1. monoclinic KHf2Zr4As3Te6 (C2/m, monoclinic): DFT (r2SCAN) spin polarisation of the current, negative for the minority spin 0.00 %, lowest plasma frequency of any direction 0.30 eV, highest plasma frequency of any direction 3.81 eV, resistivity times mean free path 29.4 10⁻¹⁶ Ω m², resistivity times mean free path, along the best axis 19.7 10⁻¹⁶ Ω m², root-mean-square Fermi velocity 5.41 10⁵ m/s
2. β-Mo2N: DFT (r2SCAN) spin polarisation of the current, negative for the minority spin 0.00 %, lowest plasma frequency of any direction 5.05 eV, highest plasma frequency of any direction 5.35 eV, resistivity times mean free path 8.3 10⁻¹⁶ Ω m², resistivity times mean free path, along the best axis 8.0 10⁻¹⁶ Ω m², resistivity times mean free path, along the worst axis 8.9 10⁻¹⁶ Ω m²
3. hexagonal titanium tantalum carbide (TiTaC2) (P63/mmc, hexagonal): DFT (r2SCAN) spin polarisation of the current, negative for the minority spin 0.00 %, lowest plasma frequency of any direction 3.50 eV, highest plasma frequency of any direction 5.08 eV, resistivity times mean free path 12.3 10⁻¹⁶ Ω m², resistivity times mean free path, along the best axis 8.1 10⁻¹⁶ Ω m², resistivity times mean free path, along the worst axis 16.6 10⁻¹⁶ Ω m²
4. orthorhombic copper palladium telluride (CuPdTe) (Pnma, orthorhombic): DFT (r2SCAN) spin polarisation of the current, negative for the minority spin 0.00 %, lowest plasma frequency of any direction 3.51 eV, highest plasma frequency of any direction 4.43 eV, resistivity times mean free path 15.7 10⁻¹⁶ Ω m², resistivity times mean free path, along the best axis 12.5 10⁻¹⁶ Ω m², resistivity times mean free path, along the worst axis 18.8 10⁻¹⁶ Ω m²